DFT results

r2SCAN+rVV10 predicts that a surface Si atom (bonded to 4 Ni and Si, and to O of the adsorbate; 0.1 Å above the adsorbate-free surface's top heavy atom) beside intact adsorbed acetic acid on clean NiSi(010) surface (indexed in Pnma with b as the shortest axis) (adsorption density 0.89 nm⁻²) (remark: the thin slab distorts; the surface is metastable, as it has a lower form; at best metastable, as a reacted form is lower) has a Si-Ni bond length (min) of 2.28 Å, a distance from Si to its farthest bonded Ni neighbor of 2.40 Å, a Si–Si bond length of 2.48 Å and an interatomic distance of the Si-O bond (substrate to adsorbate) of 1.68 Å.